Computed values

| Compound | Symmetry | Functional | Theoretical largest gap near EF [eV] | Theoretical HOMO-LUMO gap [eV] |
|---|---|---|---|---|
| half-Heusler HfRhAs | #216 | HSE06 | 1.031 | 1.031 |
| Ag2HgSnSe4 | #31 | PBEsol0 | 0.938 | 0.938 |